First-principles data

| crystal | symmetry | method | remark | net moment [μB per atom] | observed |
|---|---|---|---|---|---|
| Ni3Au | I4/mmm | HSE12s | doubtful: the run may have ended in a false, metastable or unconverged electronic or spin state | 0.76 | Ni0.75Au0.25 (alloy, Fm-3m): saturation moment per atom 0.32 μB (quenched solid solution, from saturation magnetisation extrapolated to 0 K) |